Formula & Case & Functional & Remark & Result \\
\hline
interface-adjacent H interstitial in the Al$_{2}$O$_{3}$/Al$_{0.25}$Ga$_{0.75}$N(0001) heterostructure & interface 1: amorphous Al$_{2}$O$_{3}$ on the (0001) Ga-terminated face of Al$_{0.25}$Ga$_{0.75}$N, site 5.0 Å into the Al$_{2}$O$_{3}$, bonded to 1 O at q = +1, to 2 Al at q = -1 & HSE & one site in one model; a metastable level; the H stays a proton, with its electrons on the stack's own atoms; its depth differs with its charge; this method missed its lab check & trap energy E$_{T}$ − E$_{V}$ for the 0/-1 transition, with respect to the Al$_{0.25}$Ga$_{0.75}$N valence band 1.56 eV; energy from the 0/-1 defect transition level up to the Al$_{0.25}$Ga$_{0.75}$N CBM 2.15 eV; trap energy E$_{T}$ − E$_{V}$ for the 0/-1 transition, with respect to the a-Al$_{2}$O$_{3}$ valence band 2.19 eV; depth of the (0/-1) defect level below the conduction band edge of amorphous Al$_{2}$O$_{3}$ 3.25 eV \\
Ga dangling bond (backed by three N) with Si in place of the Ga near the interface of SiO2 on the polar faces of Al0.25Ga0.75N & interface 1: metal-face Al$_{0.25}$Ga$_{0.75}$N(0001)/SiO$_{2}$, 0.6 Å into Al$_{0.25}$Ga$_{0.75}$N & TASK & one site in one model; one charge is only metastable; the defect moves or rebonds away from this site; the same calculation in HSE06 missed its lab check & trap energy E$_{T}$ − E$_{V}$ for the 0/-2 transition, with respect to the Al$_{0.25}$Ga$_{0.75}$N valence band 3.74 eV; trap energy E$_{T}$ − E$_{V}$ for the -1/-2 transition, with respect to the Al$_{0.25}$Ga$_{0.75}$N valence band 3.86 eV \\
H interstitial at Si$_{3}$N$_{4}$/polar Al$_{0.25}$Ga$_{0.75}$N interfaces & in Si$_{3}$N$_{4}$ (amorphous), d = 5.4 Å from interface 2 with Al$_{0.25}$Ga$_{0.75}$N(000$\bar{1}$), N face, bonded to 1 N and to 1 Si in charge states +1 and -1, respectively & r²SCAN & one site in one model; not converged with the cell's size; the same calculation in HSE06 missed its lab check & trap energy E$_{T}$ − E$_{V}$ for the +1/-1 transition, with respect to the Al$_{0.25}$Ga$_{0.75}$N valence band 2.73 eV \\